Relaxed structures from a DFT study of the reaction H(g) + CH3* → CH4(g) (abstraction by a radical) at a surface C atom on otherwise H-covered diamond(110)

They can include metastable forms and reference structures, such as a clean host or a free molecule. Learned potentials proposed many of the starting structures, and made any amorphous part.

A slab (C97H50), relaxed in r2SCAN+rVV10 with the first 48 atoms held:
147
Lattice="10.0618 0 0 0 10.6722 0 0 0 20" pbc="T T F"
H 0 0.266 6
H 2.515 0.266 6
H 5.031 0.266 6
H 7.546 0.266 6
H 1.258 2.402 6
H 3.773 2.402 6
H 6.289 2.402 6
H 8.804 2.402 6
H 0 3.823 6
H 2.515 3.823 6
H 5.031 3.823 6
H 7.546 3.823 6
H 1.258 5.96 6
H 3.773 5.96 6
H 6.289 5.96 6
H 8.804 5.96 6
H 0 7.381 6
H 2.515 7.381 6
H 5.031 7.381 6
H 7.546 7.381 6
H 1.258 9.517 6
H 3.773 9.517 6
H 6.289 9.517 6
H 8.804 9.517 6
C 0 0.889 6.882
C 2.515 0.889 6.882
C 5.031 0.889 6.882
C 7.546 0.889 6.882
C 1.258 1.779 6.882
C 3.773 1.779 6.882
C 6.289 1.779 6.882
C 8.804 1.779 6.882
C 0 4.447 6.882
C 2.515 4.447 6.882
C 5.031 4.447 6.882
C 7.546 4.447 6.882
C 1.258 5.336 6.882
C 3.773 5.336 6.882
C 6.289 5.336 6.882
C 8.804 5.336 6.882
C 0 8.004 6.882
C 2.515 8.004 6.882
C 5.031 8.004 6.882
C 7.546 8.004 6.882
C 1.258 8.893 6.882
C 3.773 8.893 6.882
C 6.289 8.893 6.882
C 8.804 8.893 6.882
C 0 -0.001 8.122
C 1.258 2.67 8.124
C 3.774 2.67 8.126
C 6.288 2.67 8.126
C 8.804 2.67 8.124
C 0 3.556 8.125
C 2.516 3.557 8.125
C 5.031 3.555 8.148
C 7.546 3.557 8.125
C 1.258 6.226 8.125
C 3.775 6.224 8.126
C 6.286 6.224 8.126
C 8.804 6.226 8.125
C 0 7.113 8.124
C 2.516 7.113 8.124
C 5.031 7.112 8.127
C 7.546 7.113 8.124
C 1.257 9.786 8.122
C 3.774 9.784 8.124
C 6.288 9.784 8.124
C 8.805 9.786 8.122
C 2.515 10.67 8.123
C 5.031 10.67 8.123
C 7.547 10.67 8.123
C 0 0.891 9.383
C 2.514 0.89 9.383
C 5.031 0.89 9.381
C 7.548 0.89 9.383
C 1.257 1.774 9.384
C 3.773 1.774 9.377
C 6.289 1.773 9.377
C 8.805 1.774 9.384
C 2.516 4.448 9.386
C 7.546 4.448 9.386
C 0 4.45 9.386
C 5.031 4.456 9.443
C 1.258 5.333 9.386
C 3.772 5.335 9.395
C 6.29 5.335 9.396
C 8.804 5.333 9.386
C 0 8.008 9.383
C 2.512 8.013 9.38
C 5.031 8.007 9.389
C 7.55 8.013 9.38
C 1.256 8.894 9.381
C 3.773 8.892 9.384
C 6.289 8.892 9.384
C 8.806 8.894 9.381
C 1.256 2.684 10.614
C 3.764 2.662 10.611
C 6.297 2.662 10.611
C 8.806 2.684 10.614
C 0 3.538 10.615
C 2.515 3.532 10.611
C 7.547 3.532 10.611
C 1.258 6.249 10.614
C 8.804 6.249 10.614
C 3.757 6.257 10.611
C 6.305 6.257 10.611
C 0 7.099 10.614
C 2.509 7.111 10.606
C 5.031 7.095 10.624
C 7.553 7.112 10.606
C 1.256 9.801 10.613
C 3.773 9.801 10.615
C 6.289 9.802 10.615
C 8.805 9.801 10.613
C 0 10.654 10.614
C 2.514 10.652 10.615
C 5.031 10.655 10.614
C 7.548 10.652 10.614
C 5.031 3.515 10.725
H 0 0.578 11.53
H 2.509 0.573 11.532
H 5.031 0.58 11.53
H 7.553 0.574 11.532
H 3.726 2.035 11.503
H 6.336 2.035 11.503
H 1.256 2.088 11.53
H 8.806 2.088 11.53
H 0 4.134 11.532
H 2.511 4.129 11.526
H 7.551 4.128 11.526
H 1.265 5.656 11.532
H 3.704 5.665 11.515
H 6.358 5.665 11.515
H 8.796 5.656 11.533
H 0 7.695 11.53
H 2.508 7.707 11.523
H 5.031 7.693 11.54
H 7.554 7.707 11.522
H 1.256 9.204 11.528
H 3.774 9.205 11.531
H 6.288 9.205 11.531
H 8.806 9.203 11.528
C 5.031 4.004 12.231
H 5.031 5.061 12.449
H 4.157 3.592 12.741
H 5.905 3.592 12.741

A slab (C96H47, net moment 1 μB), relaxed in r2SCAN+rVV10 with the first 48 atoms held:
143
Lattice="10.0618 0 0 0 10.6722 0 0 0 22.5" pbc="T T F"
H 0 0.266 6
H 2.516 0.266 6
H 5.031 0.266 6
H 7.546 0.266 6
H 1.258 2.402 6
H 3.773 2.402 6
H 6.289 2.402 6
H 8.804 2.402 6
H 0 3.823 6
H 2.516 3.823 6
H 5.031 3.823 6
H 7.546 3.823 6
H 1.258 5.96 6
H 3.773 5.96 6
H 6.289 5.96 6
H 8.804 5.96 6
H 0 7.381 6
H 2.516 7.381 6
H 5.031 7.381 6
H 7.546 7.381 6
H 1.258 9.517 6
H 3.773 9.517 6
H 6.289 9.517 6
H 8.804 9.517 6
C 0 0.889 6.882
C 2.516 0.889 6.882
C 5.031 0.889 6.882
C 7.546 0.889 6.882
C 1.258 1.779 6.882
C 3.773 1.779 6.882
C 6.289 1.779 6.882
C 8.804 1.779 6.882
C 0 4.447 6.882
C 2.516 4.447 6.882
C 5.031 4.447 6.882
C 7.546 4.447 6.882
C 1.258 5.336 6.882
C 3.773 5.336 6.882
C 6.289 5.336 6.882
C 8.804 5.336 6.882
C 0 8.004 6.882
C 2.516 8.004 6.882
C 5.031 8.004 6.882
C 7.546 8.004 6.882
C 1.258 8.894 6.882
C 3.773 8.894 6.882
C 6.289 8.894 6.882
C 8.804 8.894 6.882
C 1.258 2.669 8.126
C 3.773 2.67 8.126
C 6.289 2.67 8.126
C 8.804 2.669 8.126
C 0 3.556 8.126
C 2.515 3.557 8.126
C 5.031 3.554 8.115
C 7.547 3.557 8.126
C 1.258 6.227 8.126
C 3.773 6.227 8.124
C 6.289 6.227 8.124
C 8.804 6.227 8.126
C 0 7.114 8.126
C 2.516 7.114 8.126
C 5.031 7.114 8.125
C 7.546 7.114 8.126
C 1.258 9.784 8.127
C 3.773 9.784 8.127
C 6.289 9.784 8.127
C 8.804 9.784 8.127
C 0 10.671 8.127
C 2.516 10.671 8.126
C 5.031 10.671 8.126
C 7.546 10.671 8.126
C 0 0.892 9.388
C 2.515 0.893 9.389
C 5.031 0.894 9.391
C 7.547 0.893 9.389
C 1.258 1.777 9.388
C 3.772 1.775 9.387
C 6.29 1.775 9.387
C 8.804 1.777 9.388
C 0 4.449 9.387
C 2.515 4.451 9.386
C 5.031 4.456 9.383
C 7.547 4.451 9.386
C 1.257 5.334 9.386
C 3.772 5.335 9.382
C 6.29 5.335 9.382
C 8.805 5.334 9.386
C 0 8.007 9.388
C 2.517 8.004 9.39
C 5.031 8.005 9.388
C 7.545 8.004 9.39
C 1.259 8.89 9.389
C 3.774 8.889 9.389
C 6.288 8.889 9.389
C 8.803 8.89 9.389
C 5.031 3.509 10.534
C 1.259 2.687 10.618
C 3.781 2.709 10.633
C 6.281 2.709 10.633
C 8.803 2.687 10.618
C 0 3.539 10.618
C 2.513 3.548 10.621
C 7.549 3.548 10.621
C 1.257 6.242 10.619
C 3.778 6.234 10.617
C 6.284 6.234 10.617
C 8.805 6.242 10.619
C 0 7.096 10.618
C 2.519 7.089 10.623
C 5.031 7.09 10.618
C 7.543 7.089 10.623
C 1.258 9.801 10.62
C 3.774 9.801 10.619
C 6.288 9.801 10.619
C 8.804 9.801 10.62
C 0 10.654 10.619
C 2.516 10.655 10.62
C 5.031 10.654 10.62
C 7.546 10.655 10.62
H 0 0.579 11.535
H 2.518 0.581 11.534
H 5.031 0.579 11.535
H 7.544 0.581 11.534
H 1.26 2.091 11.534
H 3.798 2.111 11.548
H 6.264 2.111 11.548
H 8.802 2.091 11.534
H 0 4.136 11.533
H 2.504 4.148 11.532
H 7.558 4.148 11.532
H 1.253 5.644 11.534
H 3.805 5.609 11.518
H 6.257 5.61 11.518
H 8.809 5.644 11.534
H 0 7.693 11.534
H 2.521 7.685 11.539
H 5.031 7.685 11.535
H 7.542 7.686 11.539
H 1.259 9.204 11.535
H 3.774 9.204 11.535
H 6.288 9.204 11.535
H 8.803 9.204 11.535
